r2SCAN-D4//ωB97X-D3(BJ) run on the gas-phase dissociative ionization e⁻ + TaCl4(NHMe) → TaCl4⁺ + NHMe + 2 e⁻ (remark: not checked against measurements) finished: thermochemical threshold energy at 0 K = 10.38 eV
B2GP-PLYP-D3(BJ)//ωB97X-D3(BJ) run on gas-phase dissociative ionization e⁻ + S(OH)(OEt) → S(OH) + OEt⁺ (rearranged) + 2 e⁻ (remark: not checked against measurements) finished: thermochemical threshold energy at 0 K = 8.97 eV
ωB97M-V//ωB97X-D3(BJ) run on gas-phase dissociative electron attachment e⁻ + Ru(allyl)(CO)2 → Ru(CO)2⁻ + allyl (remark: not checked against measurements) finished: thermochemical threshold energy at 0 K = 2.05 eV
B2GP-PLYP-D3(BJ)//ωB97X-D3(BJ) run on gas-phase dissociative ionization e⁻ + GaCpMe → GaMe + Cp⁺ + 2 e⁻ (remark: not checked against measurements) finished: thermochemical threshold energy at 0 K = 9.51 eV
ωB97M-V//ωB97X-D3(BJ) run on gas-phase electron-impact dissociative ionization Zn(allyl) + e⁻ → Zn⁺ + allyl + 2e⁻ (remark: not checked against measurements) finished: thermochemical threshold energy at 0 K = 9.46 eV
r2SCAN-D4//ωB97X-D3(BJ) run on gas-phase dissociative electron attachment e⁻ + Mg(iPr)Cl → MgCl⁻ + iPr (remark: not checked against measurements) finished: thermochemical threshold energy at 0 K = 0.45 eV
B2GP-PLYP-D3(BJ)//ωB97X-D3(BJ) run on dissociative electron attachment to gas-phase InH2I yielding InHI⁻ + H (remark: not checked against measurements) finished: thermochemical threshold energy at 0 K = 0.47 eV
ωB97M-V//ωB97X-D3(BJ) run on gas-phase dissociative electron attachment e⁻ + Htriaz → (CH3)2CHNHNNC(CH3)2 + H⁻, parent molecule: 1,3-diisopropyltriazene (remark: not checked against measurements) finished: thermochemical threshold energy at 0 K = 2.48 eV
PBE0-D3(BJ)//ωB97X-D3(BJ) run on gas-phase dissociative ionization e⁻ + NEtMe → NEt + CH3⁺ + 2 e⁻, parent molecule: ethylmethylaminyl radical (remark: not checked against measurements) finished: thermochemical threshold energy at 0 K = 13.10 eV
PBE0-D3(BJ)//ωB97X-D3(BJ) run on dissociative electron attachment to gas-phase MoFCl4 yielding MoFCl3⁻ + Cl (remark: not checked against measurements) finished: thermochemical threshold energy at 0 K = -0.46 eV
CCSD(T)//ωB97X-D3(BJ) run on gas-phase electron-impact dissociative ionization e + RuO3F2 → RuO2F2⁺ + O + 2e (remark: not checked against measurements; some of this molecule's thresholds have a large triples correction) finished: thermochemical threshold energy at 0 K = 12.79 eV
PBE0-D3(BJ)//ωB97X-D3(BJ) run on gas-phase dissociative electron attachment e⁻ + BMeI → BI + CH3⁻ (remark: not checked against measurements) finished: thermochemical threshold energy at 0 K = 3.32 eV